DFT results

Ca1 Ir2 Zr1 in P4/mmm, (001)-plane biaxial strain: -4.5% / r2SCAN (remark: doubtful) / DOS near E_F (about ±0.2 eV) 0.334 states/eV per atom / mean Fermi speed 7.756 10⁵ m/s
Au4 In1 Sc1 in Cmmm / WC / DOS near E_F (about ±0.2 eV) 0.350 states/eV per atom
Ge1 Ni1 Pt1 in F4̄3m, in the PdPtGe lattice / r2SCAN / DOS near E_F (about ±0.2 eV) 0.464 states/eV per atom / mean Fermi speed 5.972 10⁵ m/s / spin polarization near the Fermi level 16.06 % / highest spin magnetic moment among all atomic sites 0.359 μB
Al4 Ga2 La1 in Cmmm / HSE06 / DOS near E_F (about ±0.2 eV) 0.458 states/eV per atom
L21 TiCo₂Si / HSE12 (remark: doubtful) / DOS near E_F (about ±0.2 eV) 0.095 states/eV per atom / spin polarization near the Fermi level 99.96 % / highest spin magnetic moment among all atomic sites 1.421 μB
Au1 C1 Ir1 Y2 in P4/mmm / WC / DOS near E_F (about ±0.2 eV) 0.325 states/eV per atom
Mo1 Rh2 Zn1 in Pmmm / optB86b-vdW / DOS near E_F (about ±0.2 eV) 0.725 states/eV per atom / mean Fermi speed 4.443 10⁵ m/s
As2 K1 Pt2 in I4/mmm, in the KCo₂As₂ lattice / HSE06 / DOS near E_F (about ±0.2 eV) 0.227 states/eV per atom
Cu1 Ir1 V2 in P4/mmm / HSE06 / DOS near E_F (about ±0.2 eV) 0.830 states/eV per atom / mean Fermi speed 4.065 10⁵ m/s
Ag2 Al4 Cu1 Ir1 in P3m1, [112̄0] axis strained uniaxially by -0.8% / PBEsol / DOS near E_F (about ±0.2 eV) 0.233 states/eV per atom / E_strain 0.389 meV per atom / uniaxial tensile stress (negative in compression) -1.029 GPa
Cu1 La1 O3 in R3̄c / OFR2 / DOS near E_F (about ±0.2 eV) 0.273 states/eV per atom
Pt4Cu3 in R3 / r2SCAN / DOS near E_F (about ±0.2 eV) 0.754 states/eV per atom